Computed values

Task: estimate the r2SCAN result for an O atom (bonded to 1 In, 1 Ga and 1 Zn; 2.44 Å from the defect) at an O vacancy holding one H (charge -1; as H on metal; the missing O was bonded to 1 Ga and 2 Zn; nearest metals Ga at 1.6 Å, Zn at 2.4 Å, Zn at 2.8 Å, Zn at 3.3 Å and Ga at 3.3 Å) in amorphous InGaZnO4 of low density (5.53 g/cm³) (remark: such values missed their lab check; a learned potential made the glass; metals trap two of the electrons, and in HSE06 such forms are almost never as stable as charge +1).
Answer: NQCC C_Q for ¹⁷O 4.34 MHz and electric field gradient asymmetry parameter 0.63